At the PBEsol level, corundum-type V2O3 in R-3c shows a net spin moment of 0.43 μB/atom.
At the TM level, Al2 Co1 Cu1 Pt2 Ti2 in P-4m2 (remark: not the ground state) shows a net spin moment of 0.25 μB/atom.
According to LDA, FeIr2Ge in Fm-3m has a net spin moment of 0.85 μB/atom.
At the r²SCAN level, Fe3 Mn3 Pt2 in R-3m (external pressure of 4.5 GPa) (remark: not the ground state) shows a net spin moment of 2.56 μB/atom.